1. Ca3Zn2Ga9 [C2/m], Ba substituting for Ca (12-fold site), 1 in 6: DFT (PBEsol) density of electronic states g(E) within roughly 0.4 eV on either side of the Fermi level 0.349 states/eV per atom